With HSE06, we obtain for a regular Si-Si bond with added 2 F near the interface of SiO2 on Si(001) (model 2) (1.9 Å into the Si from interface 1) (remark: one site in one model; one charge is only metastable; this method missed its lab check) an ε(+2/0) − E_VBM, Si of -1.04 eV.